{"compound": "Ru2Rh3Pt4", "space_group": "C2/m", "system": "(100) surface, 16.4 Å slab", "method": "r²SCAN", "surface energy [J/m²]": 2.91}
{"compound": "Sc3Pd2Cu", "space_group": "P-3m1", "system": "(10-10) surface, 11.9 Å film", "method": "HSE12", "remark": "doubtful: it includes the strain energy of another functional's geometry", "surface energy [J/m²]": 1.46}
{"compound": "lanthanum fluoride sulfide", "space_group": "P-6m2", "system": "(11-20) surface, 8.2 Å slab", "method": "PBEsol", "surface energy [J/m²]": 0.84}
{"compound": "MoRuNi", "space_group": "P2_1/m", "system": "(010) surface, 10.6 Å slab", "method": "PBEsol", "surface energy [J/m²]": 2.80}